pristine AlN (10-10) facet, Co atom (bonded to 7 C, and to Al of the surface) of intact adsorbed CoCp(CO)2, coverage 1.08 per nm²
functional: HSE06 ΔSCF on r²SCAN+rVV10 geometries
remark: not checked against measurements; less sure for a transition metal in a compound
core-level Co 2p3/2 binding-energy shift (relative to Co bonded to 7 C in gaseous CoCp(CO)2): -0.76 eV

uncovered (111) face of CoSi2 with a terminal silicon–cobalt–silicon trilayer, surface Co atom (bonded to 7 Si, and to W of the adsorbate; 0.7 Å below the adsorbate-free surface's top heavy atom) beside intact adsorbed WOCl4, coverage 0.91 per nm²
functional: RPBE ΔSCF on r²SCAN+rVV10 geometries
remark: its lab check passed, but had no case like this; partly dissociated, with a bond stretched by over 18%; at best metastable, as a reacted form is lower
core-level Co 2p3/2 binding-energy shift (relative to the substrate's own line): -0.02 eV